1. 180° domain wall on (010) in ferroelectric orthorhombic Pca2_1 HfO2 with Y substituted for Hf at the wall, with the tetragonal pattern kept and the polar layers in register, charge -1, defect at (0, 0, 0) of the non-polar parent's cell, one defect per 53 Å² of wall: r²SCAN+rVV10 minimum Y bond length at the lowest-energy domain-wall site 2.15 Å, Bader charge of Y at its most stable site at the domain wall 2.25 e, distance from Y to its nearest bonded neighbour in the preferred domain 2.15 Å, Q_B(Y), lower-energy domain 2.25 e